First-principles data

With rev-vdW-DF2, we obtain for an adlayer of CH on Si-terminated ZrSi2(021) (axes c < a < b) (0.92 nm² cell) a Φ(θ = 1.1 nm⁻²) of 4.65 eV, an adsorbate Bader charge, averaged over the adlayer, at 1.1 adsorbates/nm² of -1.77 e, a Φ(θ = 4.4 nm⁻²) of 4.21 eV, an adsorbate Bader charge, averaged over the adlayer, at 4.4 adsorbates/nm² of -1.72 e, a Φ(θ = 6.6 nm⁻²) of 4.11 eV and an adsorbate Bader charge, averaged over the adlayer, at 6.6 adsorbates/nm² of -1.67 e. Calculations on the O_i-Mg_Zn complex in InGaZnO4 (No. 10) (Ga and Zn ordered in rows, charge +1, spin 1/2, about Cs symmetry, nucleus: Zn with 4 O at 1.98 to 2.00 Å, 3.08 Å from the atom with the most spin, mean of 2 alike) with r2SCAN on HSE06 geometries yield a zinc-67 nuclear quadrupole coupling constant (NQCC) of 5.39 MHz and a spin-up minus spin-down electron count in the atom's Voronoi cell of 0.000 electrons. Calculations on the etch step (*O)3SiF + HCl(g) → (*O)2SiClF + *OH (HCl breaking the Si-O back bond) on amorphous SiO2 surface with 1.4 free OH/nm² (at the Si that starts bonded to F at 1.58, O at 1.62, O at 1.64 and O at 1.66 Å, whose 1.66 Å bond breaks, 1.45 nm² cell) with HSE06-D3(BJ)//r2SCAN+rVV10 (remark: not checked against measurements; one patch of a glass that a learned potential made; one site of one small amorphous model; the surface is metastable, as it has a lower form) yield a pre-reaction adsorption energy (negative = favorable) of -0.33 eV, a relative energy of the product (separated reactants = 0) of -1.22 eV and an energy change on forming the product from the separated reactants at the most favourable site identified of -1.33 eV. Calculations on the reaction HfNF* → HfF* + N* on Hf/N-terminated HfN(100) with optB88-vdW//rev-vdW-DF2 (remark: this method puts whole depositions too far uphill; the program warned about an electronic state) yield an energy of reaction with all species adsorbed separately of 2.86 eV. Calculations on GaBr3 adsorbed on hydroxylated α-Al2O3(0001), with 15.3 bridging OH per nm² (coverage 0.73 per nm², intact) with r2SCAN+rVV10 yield a shortest bond from adsorbate Ga to surface O of 1.92 Å, an O-H(surf)···Br hydrogen bond length (shortest, H···Br) of 2.31 Å and a largest Δd(Br-Ga) on adsorption of 0.093 Å. With RPBE on rescaled r2SCAN geometries, we obtain for a self-supporting film (orientation (111), thickness 1.43 nm) of Au (No. 225) (6 atomic layers, 300 K, current along [1-21]) (remark: not checked against measurements) a Sharvin conductance per width GSh/W at a Fermi-level offset of -0.2 eV of 14.9 G₀/nm, a Sharvin conductance per width GSh/W at a Fermi-level offset of -0.1 eV of 15.2 G₀/nm, a Sharvin conductance per width GSh/W at a Fermi-level offset of +0.1 eV of 15.4 G₀/nm and a Sharvin conductance per width GSh/W at a Fermi-level offset of +0.2 eV of 15.6 G₀/nm. Calculations on a free-standing (100) slab of polar orthorhombic (Pca21) ZrO2 with 6 cation layers (polar axis c, with 2 HF taken up on each face per 26 Å² cell) with one-shot HSE06 on r2SCAN+rVV10 orbitals and geometries (remark: not checked against measurements; sensitive to the arrangement of H; the k-mesh can miss a band edge) yield an ionisation energy I (mean of top and bottom faces) of 8.47 eV, an electron affinity referenced to the mean vacuum level of the two surfaces of 2.77 eV and a theoretical band-gap energy (counting any surface states) of 5.70 eV. With r2SCAN+rVV10, we obtain for the reaction Ru(chd)(CO)3 → Ru(chd)(CO)3* (between the inhibitors; Ru(chd)(CO)3 = tricarbonyl(1,3-cyclohexadiene)ruthenium) at a full inhibitor layer of bis(dimethylamino)dimethylsilane (bound by SiMe2(NMe2)2 → SiC6H17N2* + ½ H2; 1.9 per nm²) on clean ruthenium (0001) surface (1.57 nm² cell) (remark: not checked against measurements; the inhibitors move aside, over an unknown barrier) an energy of the adsorbed products relative to the separated reactants of -1.96 eV. Calculations on C_i in α-As2Te3 (in the growth that favours it most, with chemical potentials relative to the elements of 0 eV for C) with r2SCAN+rVV10 with HSE06 band edges (remark: a lower state may be missing; not checked against measurements) yield a defect formation energy of the +4 charge state for EF at the valence band edge of 2.62 eV, a defect formation energy of the +3 charge state for EF at the valence band edge of 2.87 eV, a defect formation energy of the +2 charge state for EF at the valence band edge of 2.80 eV, a defect formation energy of the +1 charge state for EF at the valence band edge of 3.10 eV, a defect formation energy of the 0 charge state for EF at the valence band edge of 3.70 eV and an energy of defect formation with the Fermi level at the gap centre of 3.48 eV. Calculations on the gas-phase dissociation Fe(C4H6)(CO)⁺ → Fe(CO)⁺ + 1,3-C4H6 (ligand: butadiene) with ωB97M-V//ωB97X-D3(BJ) (remark: not checked against measurements) yield a dissociation energy at 0 K of 2.24 eV. Calculations on an In atom (bonded to 6 O; 3.45 Å from the defect) at an O vacancy holding two H (charge 0; as two H on metals; the missing O was bonded to 3 In; nearest metals In at 2.1 Å, In at 2.1 Å, In at 2.1 Å, Ga at 3.2 Å and Zn at 3.7 Å) in amorphous In-Ga-Zn oxide (In:Ga:Zn = 1:2:1) with LAK on r2SCAN geometries (remark: such values missed their lab check, which had only other elements; a learned potential made the glass) yield a ¹¹⁵In quadrupolar coupling constant C_Q of 158 MHz. With r²SCAN, we obtain for substitutional Cu at the In site with added H near the interface between amorphous Al2O3 and bixbyite In2O3(001) (3.7 Å into the bixbyite In2O3 from interface 1) (remark: one site in one model; this method missed its lab check) an oxygen-hydrogen bond length, charge state 0 of 0.990 Å, a harmonic-approximation O-H stretch wavenumber ν̃ at q = 0 of 3219 cm^-1, a fundamental O-H stretch frequency (anharmonic), charge state 0 of 2854 cm^-1, a harmonic O-D stretch wavenumber at charge state 0 of 2343 cm^-1 and an anharmonically corrected O-D stretch wavenumber for charge state 0 of 2155 cm^-1. With r2SCAN+rVV10, we obtain for the initially bare β-Si3N4(10-10) surface after substitution of 3 Cl for each of 3.0 N atoms per nm² (1.32 nm² cell) (remark: a rebuilt layer, which a real surface needn't reach; this coverage is unstable against its neighbours, or a lower structure was missed) a ΔV_vac relative to the unmodified surface, referenced to the bulk-like potential in the slab interior of -0.05 eV. Calculations on the As vacancy in zincblende InAs (No. 216) (charge +1, no free-carrier scattering, 1e20 defects/cm³) with PBEsol (partly with r2SCAN force constants) + T-matrix and Boltzmann transport (remark: the same calculation in r2SCAN missed its lab check on dopants that give free carriers; the defect's scattering is probably a little low; the host's gap nearly or wholly closes in this functional; a lower structure may have been missed; this charge state may not be the stable one) yield a lattice thermal conductivity reduction at 300 K of 67 % and a 1/κ_defective − 1/κ_pristine at 300 K of 97 m K/kW. With LDA on r2SCAN+rVV10 geometries, we obtain for a shorted capacitor of polar (Pca21) Hf0.5Zr0.5O2 (001) between W(110) electrodes (8 cation planes thick, ordered alloy, bcc W strained to fit the film, abrupt single-domain model, polarization counted from cubic fluorite, with La in place of all the outermost cations and 1/2 O removed for each outermost cation at its top interface, polarized away from the top interface) (remark: not checked against measurements) a normal component of the electric field within the film (negative if directed against the polarisation) of -1.8 MV/cm. Calculations on LaIr3B2 (P6/mmm) (r2SCAN structure) with LAK + Boltzmann transport with a constant mean free path (remark: the same calculation in r2SCAN missed its lab check; so anisotropic that a polycrystal's value can lie far from the mean) yield an initial slope dρ_H/dB of the ordinary Hall resistivity for B ∥ a at 295 K (negative if electron-like) of 1.58 ×10⁻¹⁰ m³/C, a low-field ordinary RH (295 K, H ∥ c) of 4.64 ×10⁻¹⁰ m³/C and a directional mean of the ordinary Hall coefficient for ωcτ ≪ 1 at 295 K (RH < 0 for electrons) of 2.60 ×10⁻¹⁰ m³/C. With a collision-limit estimate on r2SCAN-D4//PBE0-D3(BJ), we obtain for the gas-phase reaction SiCl2(NH3) → SiCl2 + NH3 (remark: not checked against measurements) a log₁₀ of the upper-bound high-pressure-limit rate coefficient in s⁻¹ at 200 °C of 7.1, a log₁₀ of the upper-bound high-pressure-limit rate coefficient in s⁻¹ at 300 °C of 8.8 and a log₁₀ of the upper-bound high-pressure-limit rate coefficient in s⁻¹ at 400 °C of 10.0. With r²SCAN, we obtain for the substitutional W-S pair (both on Cu sites) in Cu (No. 225) (108-site supercell, 3.96 Å apart, on lattice sites 3.57 Å apart, sharing no host neighbours) (remark: this method missed its lab check on indium's pairs in Cu and Ag; the interaction reaches far, so further shells and periodic images may matter) a binding energy (positive for attraction) of -0.180 eV. With r2SCAN-D4//PBE0-D3(BJ), we obtain for the gas-phase reaction AlEt3(CO) → AlEt3 + CO (remark: this method missed its lab check) a bond-breaking enthalpy at 298 K of 44.0 kJ/mol. With r2SCAN+rVV10, we obtain for a short-circuited LaNiO3/KNbO3/LaNiO3 (001) capacitor with a tetragonal P4mm film and LaO-terminated electrodes (17 cation planes thick, ending in NbO2, cubic perovskite LaNiO3 strained to fit the film, abrupt single-domain model, at the interface that the polarization points away from) (remark: not checked against measurements) a distance between the film's outermost cation plane and the first electrode plane of 2.14 Å, a vertical buckling in the electrode's terminating layer at the interface of 0.26 Å, a net charge of the nearer electrode half by Bader partitioning, normalised to interface area of 0.89 e/nm², a mean Bader charge on the outermost oxygen atoms of the film of -1.30 e and a z(outermost O) − z(outermost cations) in the film (z pointing outward) of 0.19 Å. Calculations on the vapor-phase elimination of atomic F from PHF to give PH with r2SCAN-D4//ωB97X-D3(BJ) (remark: not checked against measurements) yield a BDE at 0 K of 4.68 eV. Calculations on the bond-breaking step MoO2Br2* → MoOBr2* + O* on oxygen-precovered molybdenum (110), 10.7 O nm⁻² (1.12 nm² cell) with harmonic transition-state theory on RPBE//rev-vdW-DF2 (remark: the layer rearranges into a higher form than its reference, and a lower one may exist; it may split as it lands; the layer has a lower arrangement that the search missed; the saddle has no imaginary mode on a rigid slab; an earlier saddle may be higher; may be too fast, as any rise to the separated fragments isn't counted) yield a log10(k1/s⁻¹), forward step, T = 200 °C of 2.6, a log10(k1/s⁻¹), forward step, T = 300 °C of 4.3 and a log10(k1/s⁻¹), forward step, T = 400 °C of 5.5. Calculations on an O atom (neighbours Ga at 1.83 Å (which has 5 O), Ga at 1.90 Å (4 O), Zn at 1.99 Å (4 O); 1.79 Å from the defect) at an O vacancy holding one H (charge -1; as H on metal; the missing O was bonded to 2 Ga and 2 Zn; nearest metals Ga at 1.4 Å, Ga at 1.7 Å, Ga at 2.1 Å, Ga at 3.0 Å and Ga at 3.6 Å) in amorphous Ga-Zn mixed oxide with a molar Ga-to-Zn ratio of 5:1 with LAK ΔSCF on r2SCAN geometries (remark: not checked against measurements; a learned potential made the glass; metals trap two of the electrons, and in HSE06 such forms are almost never as stable as charge +1; without the cell's charged background, about 0.2 eV higher per unit of positive charge) yield an EB(O 1s) − ⟨EB(O 1s, defect-free film)⟩ of -1.19 eV. With scalar-relativistic MP2, we obtain for a neutral Cu atom interacting with a neutral Os atom in vacuum (lowest electronic state found, relative to the separate atoms) (remark: not checked against measurements; lacks spin-orbit coupling, which matters here) an E_int at R = 1 Å of 153.0 eV, an E_int at R = 1.1 Å of 93.39 eV, an E_int at R = 1.2 Å of 57.24 eV, an E_int at R = 1.3 Å of 35.10 eV, an E_int at R = 1.4 Å of 21.68 eV and an E_int at R = 1.5 Å of 13.67 eV. With DD-r2SCAN, we obtain for Na on Ga's site in wurtzite GaN (P63mc) (in its lowest form at each charge) (remark: not checked against measurements) a V_rel (q = 0) of 8.7 Å^3, a dE_f/dε for biaxial strain in the (001) plane, tension positive, q = 0 of -170 meV/% and a formation energy change per unit tensile strain under [100] uniaxial stress, defect charge 0 of -57 meV/%. With transition-state theory on HSE06-D3(BJ)//r2SCAN+rVV10, we obtain for the reaction O-[C5H13O2Si]* + HfCl4 → O-HfCl3* + [C5H13O2Si]Cl* at a full inhibitor layer of trimethoxy(propyl)silane (bound by Si(nPr)(OMe)3 + H* → SiC5H13O2* + CH4O; 2.0 per nm²), less one molecule per cell, on amorphous TiO2 surface bearing 4.1 OH groups per nm² (1.46 nm² cell, gas at 10 Pa) (remark: not checked against measurements; one patch of a glass that a learned potential made; other bonds change too; the product can fall back, so it assumes a further step that takes 1 s; with estimated vibrations) a log10(r_net / s⁻¹) per site at 150 °C, competing reactions neglected of -14.5, a log10(r_net / s⁻¹) per site at 250 °C, competing reactions neglected of -11.7 and a log10(r_net / s⁻¹) per site at 350 °C, competing reactions neglected of -9.8. With r2SCAN + SOC, we obtain for aurostibite (AuSb2) (r2SCAN structure) a resistivity–mean free path product, constant-λ approximation of 17.5 ×10⁻¹⁶ Ω m². With r2SCAN+rVV10, we obtain for tricarbonyl(2,3-dimethylbutadiene)ruthenium adsorbed on amorphous Si2N2O with 1.7 NH2, 3.4 OH and 3.4 NH per nm² (coverage 0.85 per nm², intact) (remark: one small patch, and a learned potential made the glass; the surface is metastable, as it has a lower form) an adsorbate net charge from Bader analysis of -0.01 e and a vacuum-level change caused by the adsorbate of -0.24 eV. With ωB97M-V//ωB97X-D3(BJ), we obtain for the vapor-phase ligand metathesis of SiBr4 with AlCl3 giving SiBr3Cl and AlBrCl2 (remark: not checked against measurements) a singlet TS enthalpy relative to isolated reactants (T = 298 K) of 58.0 kJ/mol. Calculations on the aqueous cleavage of the In-O bond of In(OH)2(H2O)-OGa(OH)2(H2O) (a cluster model of an oxide of In, Ga, Zn or Sn, such as IGZO or ITO) by HF2⁻ (3 further explicit waters, etchant at 1 mol/L, a path on which the metal first binds the new group) with ωB97M-V/C-PCM//B3LYP-D4 (remark: this method missed its lab check; the change with temperature is unreliable; the metal has fewer neighbors than in many solids, so may react far more easily than its film; the metal may hold too few waters; ωB97M-V's barriers on metals are below measured ones; forms with a further bridge, which can be much lower, were left out) yield a log10 k (Eyring, per bond, k in s⁻¹, 80 °C, 1 M etchant) of 5.0. Calculations on a C atom (in C4H10Al; bonded to 2 H, C and Al; one of 2 alike) of reacted AlEt3 (split into C4H10AlCl (with Cl from the slab, with no bond to the surface) and C2H5 (on Si)) on Cl-terminated Si(100)-(2×1) (one Cl per dimer atom) (coverage 0.85 per nm²) with HSE06 ΔSCF on r2SCAN+rVV10 geometries (remark: its lab check passed, but had no case like this; other products may be lower) yield a binding energy Eb of the carbon 1s level with respect to the vacuum level of the surface without adsorbates (calibrated to one measured line) of 288.43 eV. With PBEsol, we obtain for anatase-type TiO2 doped with 1 Ti-site Sc and 1 O-site F per 8 formula units (lowest arrangement found, stress-free, space group Cmm2, the ideal anatase cell's axes a ≤ b) (remark: not checked against measurements; includes local shifts around the defects) a polar displacement parallel to a averaged over titanium sites of 0.000 Å, a b component of the average Ti polar displacement of 0.000 Å, an average polar shift of Ti in the c direction of 0.035 Å and a P_ionic from formal oxidation states of 4.4 μC/cm2.